First-principles data

Crystal & Space group & Case & Functional & Lowest optical phonon at the zone centre (negative if imaginary) [cm⁻¹] \\
\hline
rhombohedral CoPt$_{2}$Al$_{4}$ & R$\bar{3}$m & under biaxial strain of +2.4% in the (0001) plane & DFT (PBEsol) & 70.05 \\